Computed values

Task: estimate the DFT (PBEsol) result for Rb3Ge3Br2ClI6 [Cm] (+1.5% biaxial strain in the (001) plane).
Answer: length of lattice vector a 13.65 Å, lattice constant b 8.378 Å, unit cell dimension c 9.789 Å, theoretical density 4.252 g/cm^3, average nearest-neighbour interatomic distance 2.898 Å and minimum first-shell distance around Br 2.514 Å

Task: estimate the hybrid DFT (HSE06) result for Al8P3As5 [P2].
Answer: theoretical Eg^dir 2.140 eV

Task: estimate the DFT (PBE) result for Ge₆SSe₂Te₃ [C2/m] (remark: doubtful: it includes the strain energy of another functional's geometry).
Answer: formation energy per atom -0.12 eV per atom

Task: estimate the DFT (r2SCAN) result for rock-salt lanthanum antimonide (+1.5% biaxial strain in the (001) plane, other dimensions held).
Answer: strain energy Es 6.965 meV per atom and avg. in-plane stress (+ = tension) 2.021 GPa